Computed values

[ωB97X-D3(BJ)] gaseous Mn2(CO)10⁺, doublet, cation of: dimanganese decacarbonyl: zero-point vibrational energy = 2.369 eV
[HSE06 on r2SCAN geometries] amorphous In-Ga-Zn-O (In:Ga:Zn = 2:1:3), O atom (bonded to 2 In and 1 Ga; 2.79 Å from the defect) at interstitial H (charge +1; as a hydroxyl; nearest metals Zn at 2.4 Å, Ga at 2.4 Å, In at 2.4 Å, Zn at 2.6 Å and In at 2.7 Å) (remark: such values missed their lab check; a learned potential made the glass; includes a lasting rearrangement of the glass; the sign means little, as η is near 1): oxygen-17 quadrupolar coupling C_Q = 5.29 MHz
[HISS] wurtzite ZnO [P63mc], Mo on Zn's site, net spin 1 μB at charge +3 and 2 μB at charge +2 (remark: this method missed its lab check): (3+/2+) defect level above the top of the valence band = 1.33 eV, (3+/2+) defect level below the bottom of the conduction band = 2.14 eV
[PBEsol on r2SCAN geometries] iridium(IV) oxide (IrO2) [P42/mnm], indium diffusing interstitially (remark: not checked against measurements; a structure wasn't relaxed in its final electronic state): highest saddle-point energy along the In diffusion path relative to bulk In = 4.74 eV
[PBEsol on r2SCAN+rVV10 geometries] rutile (TiO2)_12 cell with B occupying 3 of the Ti sites and 1 of the interstitial sites, most stable of the configurations tested, unstressed P1 structure, axes as in ideal rutile with a ≤ b (remark: not checked against measurements; the rutile cell is partly reconstructed; the rutile cell can't hold a distortion that may lower it): mean Born effective charge Z*aa of O = -2.60 e, ⟨Z*bb⟩ of O = -2.32 e, average Born effective charge of O along the c axis = -2.99 e
[HSE06] monoclinic hafnium(IV) oxide, silver in an interstitial position (Ag_i), charge +2, spin 1/2, about Ci symmetry, nucleus: O with 1 Ag at 2.07 Å and 3 Hf at 2.17 to 2.20 Å, 2.07 Å from the atom with the most spin, mean of 2 alike: p-orbital spin population in the atom's PAW sphere = 0.129 electrons
[PBE0-D3(BJ) on r2SCAN+rVV10 geometries] Si30C10O55H30 model of organosilicate glass (SiCOH) with a methyl-to-silicon ratio of 1:3, reaction Si-O + H2S → Si-SH + H-O of one molecule with one Si-O bond, attack on the Si of an SiO4 unit at one 1.63 Å bond chosen for a low saddle point, leaving O shared by 2 Si with a bridging angle of 126° (remark: the same calculation in r2SCAN+rVV10 missed its lab check on reaction energies; the glass is a bond-switching model): energy change on reaction, starting from the free gas and the gas-free glass (negative when favoured) = 0.46 eV
[HSE06] an N vacancy with added O near the interface of SiO2 on Si3N4 (model 2), 0.0 Å into the amorphous Si3N4 from interface 1 (remark: one site in one model; its rebonding leaves an atom further out short of a bond; not checked against measurements): binding energy of O relative to a free O atom (positive if bound), charge state +1 before and after binding = 7.87 eV
[PBEsol on HSE06 geometries] α-aluminum(III) oxide, yttrium–zinc complex (YAl–ZnAl), Q = +1, S = 1, ~C1: summed spin population Σρ(Al) = -0.02 electrons, summed spin population Σρ(O) = 1.95 electrons, summed spin population Σρ(Y) = 0.01 electrons, summed spin population Σρ(Zn) = 0.06 electrons
[r2SCAN] amorphous In-Zn-O with In:Zn = 1:3, Zn atom (bonded to 5 O; 3.58 Å from the defect) at an O vacancy holding one H (charge -1; as H on metal; the missing O was bonded to 1 In and 3 Zn; nearest metals In at 1.5 Å, Zn at 1.8 Å, Zn at 1.9 Å, Zn at 2.2 Å and In at 3.3 Å) (remark: such values missed their lab check; a learned potential made the glass; it may ionize in a larger cell; metals trap two of the electrons, and in HSE06 such forms are almost never as stable as charge +1): ⁶⁷Zn NQCC (C_Q) = -12.1 MHz, quadrupolar asymmetry parameter ηQ = 0.18
[PBEsol + harmonic transition-state theory on rescaled r2SCAN geometries and vibrations] niobium trialuminide (NbAl3) [I4/mmm], helium diffusing interstitially, along the fastest diffusion direction, in the (001) plane (remark: not checked against measurements; one hop wasn't confirmed by a DFT saddle, so a barrier may be higher; most of the impurity would be trapped at vacancies, so a measured diffusivity would be lower): log10 of the diffusion coefficient in m²/s at 100 °C = -17.7, log10 of the diffusion coefficient in m²/s at 400 °C = -12.3, log10 of the diffusion coefficient in m²/s at 800 °C = -9.8, diffusion activation energy Q (from the slope of the Arrhenius plot at 400 °C) = 0.90 eV, log₁₀ of the diffusivity prefactor in m²/s at 400 °C = -5.6
[ωB97M-V/C-PCM//B3LYP-D4] the aqueous cleavage of the Si-N bond of Si(NH2)2(OH)-NH2 (a cluster model of silicon nitride) by water (helped by NH3), 3 further explicit waters, etchant at 1 mol/L, direct path with no adduct (remark: this method missed its lab check; the change with temperature is unreliable; ωB97M-V's Si-N barriers are far below those from measured etch rates): decadic logarithm of the Eyring–Polanyi rate per bond in s⁻¹ at 80 °C with etchant at 1 mol dm⁻³ = 0.7
[r2SCAN+rVV10] bare rhodium (111) substrate, band of the bend of SiH bonded to three Rh (2 modes per cell) at the reacting site after the step SiH2Cl* → SiH2* + Cl* (earlier: SiH2Cl2 dissociates at its bond to Cl), cell area 1.0 nm² (remark: not checked against measurements; the product may have lower forms): IR intensity per cell from the dynamic dipole normal to the surface = 0.4 km/mol
[transition-state theory on r2SCAN+rVV10] TiSi2O6 glass, one NO molecule, at one cell's bottleneck, in a ring of 2 Ti, 4 Si and 6 O atoms, centred 1.88 Å from the nearest atom of the undisturbed glass, closest contact N to O 2.46 Å (remark: not checked against measurements; a learned potential made the glass; the search can miss sites where the gas takes an electron or reacts; uncertain by an order of magnitude or more; a real film may be far more permeable): base-10 logarithm of the gas permeability of that cell in mol/(m·s·Pa) at 200 °C in the dilute limit = -23.6, base-10 logarithm of the gas permeability of that cell in mol/(m·s·Pa) at 400 °C in the dilute limit = -21.2, base-10 logarithm of the gas permeability of that cell in mol/(m·s·Pa) at 900 °C in the dilute limit = -18.6
[DD-PBE0 on HSE06 geometries] 3C-SiC [F-43m], Sc on Si's site, 3C polytype, charge 0, spin 1/2, about C3v symmetry: summed spin population Σρ(C) = 0.85 electrons, summed spin population Σρ(Sc) = 0.11 electrons, summed spin population Σρ(Si) = 0.04 electrons
[HSE06] O vacancy with added 2 H near the interface of Hf0.5Zr0.5O2/SiO2 on Si(001), 0.1 Å into the amorphous SiO2 from interface 2, the first interface of SiO2 with Hf0.5Zr0.5O2 (remark: one site in one model; not checked against measurements): energy change on passivation, with atoms exchanged with H2 molecules and the Fermi level at the centre of the silicon band gap (negative if energy is released) = -0.59 eV
[RPBE on r2SCAN geometries] Pd2Si [P-62m], W on Si's site, the lowest of the inequivalent sites, rich limits set by the pure elements or spontaneous vacancies, ignoring other compounds (remark: not checked against measurements): solution energy of W under Pd-rich conditions, relative to bulk W = 1.42 eV, solution energy of W under Si-rich conditions, relative to bulk W = 3.40 eV
[ωB97X-D3(BJ)] product complex of the gas-phase ligand exchange Nb((CH3)3CN)(N(CH3)2)3 + Al(CH3)2Cl → Nb((CH3)3CN)(N(CH3)2)2Cl + Al(N(CH3)2)(CH3)2, spin-zero state: entropy with respect to the infinitely separated reactants (298 K, 1 bar) = -236.0 J/(mol K), length of the extra nitrogen-aluminum bond connecting the two reaction partners = 1.94 Å, bond order (Mayer) of the additional N···Al bonding interaction between the reactants = 0.56, sum of Hirshfeld charges on the atoms of the first reactant = 0.32 e
[HSE06 on r2SCAN geometries] amorphous In-Ga-Zn-O (In:Ga:Zn = 1:2:1), O atom (bonded to 2 In and 2 Ga; 3.53 Å from the defect) at an O vacancy (charge 0; the missing O was bonded to 1 In and 3 Ga; nearest metals Ga at 1.4 Å, In at 2.0 Å, Ga at 2.3 Å, Ga at 2.6 Å and Ga at 3.5 Å) (remark: such values missed their lab check; a learned potential made the glass; the sign means little, as η is near 1): oxygen-17 quadrupolar coupling C_Q = -1.95 MHz
[r2SCAN with semicore states] amorphous In-Ga-O with In:Ga = 1:2, O atom (bonded to 1 In and 2 Ga at 1.87 to 2.09 Å), undefected host, quenched structure no. 5 (remark: such values missed their lab check; a learned potential made the glass): oxygen-17 quadrupolar coupling C_Q = 4.02 MHz
[r2SCAN+rVV10] α-SiO2 (cristobalite) (101) with 4.9 surface Si-CH3 moieties per nm², etch step (*O)3Si(CH3) + HF(g) + HF(g) → (*O)2SiF(CH3) + *OH + HF(g) (HF breaking the Si-O back bond, with a second HF as the proton's relay), 1.63 nm² surface cell (remark: this method missed its lab check on barriers; a better way to the gas may need less; a higher saddle may lie on the way; the saddle covers only a later part of the step): ΔE_overall (maximum of later-state minus earlier-state energy, incl. desorption) = 1.45 eV
[HSE06 on r2SCAN geometries] amorphous In-Ga-Zn oxide (In:Ga:Zn = 1:3:2), O atom (bonded to 1 In, 1 Ga and 2 Zn; 3.16 Å from the defect) at interstitial H (charge -1; as H on metal; nearest metals Ga at 1.6 Å, Zn at 1.8 Å, Ga at 3.1 Å, In at 3.2 Å and Ga at 3.3 Å) (remark: such values missed their lab check; a learned potential made the glass; usually not the lowest form at this charge): oxygen-17 quadrupolar coupling C_Q = -2.29 MHz
[r2SCAN] gallium monoarsenide (GaAs), beryllium–hydrogen complex (Be_Ga–H_i), charge 0, atom: As with 1 H at 1.53 Å and 3 Ga at 2.46 to 2.47 Å, 1.5 Å from the defect: As Bader charge q (ground state) = -0.22 e, Bader charge difference Δq of As (defective minus pristine crystal) = 0.45 e
[HSE06 on r2SCAN geometries] amorphous Ga-Zn oxide (Ga:Zn = 1:5), Zn atom (bonded to 4 O; to 5 O without the defect; 2.40 Å from the defect) at an O vacancy (charge 0; the missing O was bonded to 5 Zn; nearest metals Zn at 1.9 Å, Zn at 2.0 Å, Zn at 2.1 Å, Zn at 2.4 Å and Zn at 2.6 Å) (remark: such values missed their lab check; a learned potential made the glass): ⁶⁷Zn NQCC (C_Q) = -18.0 MHz